Calculated properties

AlPSe2Te2, sheet; HSEsol (remark: doubtful: this k-mesh is coarse for a metal); work function 5.4 eV
Ga2SeTe2, sheet; DFT (PBE); work function 5.1 eV